First-principles data

Y3AlTe6 (space group R-3) (at 2 GPa) was studied in evGW@r2SCAN, where its computed minimum vertical band gap equals 2.018 eV.
Within MS-B86bl, Sc3GaAl4N8 (space group Cm) (-1% biaxial strain in the (010) plane) is found to have a computed minimum vertical band gap of 3.489 eV.
Ag2O3 (space group Fdd2) (-1% biaxial strain in the (100) plane) was studied in hybrid DFT (HSE06), where its computed minimum vertical band gap equals 1.934 eV.
TeOCl4 (space group I4/m) (on the lattice of WOCl4) was studied in DFT (LDA), where its computed minimum vertical band gap equals 1.019 eV.
HgInTeI (space group P3m1) (+0.8% biaxial strain in the (0001) plane) was studied in DFT (LDA), where its computed minimum vertical band gap equals 0.518 eV.
NaCu2VS4 (space group P-42m) (+2.4% uniaxial strain along [110], other dimensions held) was studied in GLLB-SC, where its computed minimum vertical band gap equals 1.912 eV.
CsGaSe2 (space group Immm) (at 8 GPa) was studied in revTPSS, where its computed minimum vertical band gap equals 2.199 eV.
Within DFT-PBEsol, CsAuSe2 (space group P4/mbm) (at 0.5 GPa) is found to have a computed minimum vertical band gap of 1.213 eV.